First-principles data

crystal; space group; system; functional; remark; result
gas-phase dissociative electron attachment e⁻ + ReO2Me → Re(O)Me + O⁻; -; -; B2GP-PLYP-D3(BJ)//ωB97X-D3(BJ); not checked against measurements; 0 K thermochemical threshold energy 5.68 eV
OSiO adsorbed on C54-TiSi2(111) with Si termination; -; -; rev-vdW-DF2; -; "adsorbate net charge from Bader charge analysis -1.76 e; Δφ on adsorption at 1.36 nm² per adsorbate 0.17 eV; harmonic ν_max of the adsorbate 698 cm^-1"
isolated Zn⁰–Tc⁰ atom pair; -; lowest electronic state found, relative to the separated-atom limit; scalar-relativistic r2SCAN; not checked against measurements; "two-body interaction energy at 0.7 Å separation 584.1 eV; two-body interaction energy at 0.8 Å separation 342.3 eV; two-body interaction energy at 0.9 Å separation 210.5 eV"
ScCl; R-3m; -; optB88-vdW//rev-vdW-DF2; "not checked against measurements; open d shells are described poorly without a U"; formation enthalpy -1.6 eV atom⁻¹
theta-Al2O3; C2/m; vacancy of Al next to a vacancy of O, charge +1, spin 1, on the Al site with 4 O at a mean 1.77 Å and the O site with 3 Al at a mean 1.83 Å, about C1 symmetry; PBEsol on HSE06 geometries; -; "total spin-up minus spin-down population of the Al atoms -0.02 electrons; total spin-up minus spin-down population of the O atoms 2.02 electrons"
gas-phase reaction B(CF3)2⁻ → B(CF3) + CF3⁻; -; -; ωB97M-V//ωB97X-D3(BJ); "not checked against measurements; a ground state's spin is unsure"; energy of dissociation at 0 K 3.51 eV
Ru in place of one Si atom 4.5 Å below the Si-terminated hexagonal MoSi2(10-11) surface; -; -; rev-vdW-DF2; -; "Ru z-coordinate relative to the top atoms of the clean slab (positive towards vacuum) -4.53 Å; Ru off-centering distance 0.02 Å; distance from the ruthenium atom to its nearest silicon neighbor 2.50 Å; distance from the ruthenium atom to its nearest molybdenum neighbor 2.64 Å; net charge on ruthenium (Bader partitioning) -0.58 e; greatest distance moved by a host atom 0.08 Å"
electron-attachment-induced fragmentation of gaseous Zr(OH) into OH⁻ and a neutral zirconium atom; -; -; r2SCAN-D4//ωB97X-D3(BJ); "not checked against measurements; an atom's spin-orbit lowering may be too small"; 0 K thermochemical threshold energy 3.57 eV
anatase-type TiO2; -; equilibrium I41/amd lattice, parent anatase cell axes ordered so that a ≤ b; LDA; the same calculation in r2SCAN+rVV10 missed its lab check; "a-axis soft-mode frequency 240 cm^-1; frequency of the soft mode polarized along b 240 cm^-1; soft phonon frequency for polarization along c 347 cm^-1; soft-mode dielectric strength normalised to the sum over all polar phonons (E ∥ a) 0.76; fraction of the b-axis ionic permittivity due to the soft mode 0.76; soft-mode fraction of the ionic dielectric constant along c 1"
monoclinic As2Se3; P21/c; Mo on As's site, on the 4e site with 3 Se neighbours at a mean 2.43 Å, with the pure elements as reservoirs; r2SCAN+rVV10 with HSE06 band edges; "a lower state may be missing; not checked against measurements"; "formation energy (EF = Eg/2) 0.83 eV; favored charge state for the Fermi level at the gap center 0.00 e"
AlN; -; (Si_Al + N_i) complex, defect charge of 0; r2SCAN; such values missed their lab check, which had only other elements; "initial-state Al 2p core-level binding energy shift relative to the pristine crystal for an atom 2.4 Å from the defect center 0.23 eV; initial-state Al 2p core-level binding energy shift relative to the pristine crystal for an atom 2.7 Å from the defect center -0.12 eV; initial-state Al 2p core-level binding energy shift relative to the pristine crystal for an atom 2.8 Å from the defect center -0.14 eV; ΔEB(Al 2p) relative to the perfect crystal (initial state, mean of 2 atoms 3.1 Å from the defect centre) 0.35 eV; initial-state Al 2p BE shift vs. pristine bulk (one atom at 3.2 Å from the defect center, lower-valued of 2 distinct environments there) -0.23 eV; Al 2p BE(defective) − BE(pristine), initial state only, 2-atom mean for the higher-valued of 2 kinds of site at 3.2 Å from the defect centre -0.07 eV"
isolated Rh⁰–Bi⁰ atom pair; -; head-on approach along the lowest potential curve found, at the stated c.m. energy; scalar-relativistic MP2; not checked against measurements; turning-point distance for a collision energy of 300 eV 1.013 Å